Compound  Space group  System  Method  Remark  Result
(110)-oriented Ta8Ni surface  I4/mmm  t_film = 6.7 Å  EAM (force field)  -  surface energy 2.0 J/m²
Ir2NiCu2Al5  Amm2  -  LDA  -  density of states within about 0.4 eV of the Fermi level 0.295 states/eV per atom
GdRu4Sn6  I-42m  antimony replacing tin (Sb_{Sn}) (site 1 of 2), x_Sb = 8.33%  HSEsol  -  density of states within about 0.4 eV of the Fermi level 0.361 states/eV per atom; spin polarisation near the Fermi level -1.98 %; net spin moment of the cell 14.2 μB; largest spin moment on one atom 7.125 μB
W6Mo  Fmmm  -  HSE06  -  density of states within about 0.4 eV of the Fermi level 0.344 states/eV per atom
SrAu2SnSe4  I222  -  r2SCAN  -  bulk modulus 25 GPa
In7Al  Fm-3m  neutral In vacancy (next to 2 Al and 10 In), 32-atom cell  HSE06  doubtful  density of states within about 0.4 eV of the Fermi level 0.504 states/eV per atom
ZnFePO5  P-1  neutral antisite iron on the zinc sublattice (Fe_{Zn}), 32 atoms per supercell  r2SCAN+rVV10  -  net spin moment of the cell 4 μB; largest spin moment on one atom 3.929 μB
K3CrH6  Fm-3m  neutral potassium vacancy (V_{K}) (6-fold site), 40 atoms per supercell  HSE06  -  calculated gap between filled and empty levels 1.378 eV; net spin moment of the cell 11 μB; largest spin moment on one atom 2.362 μB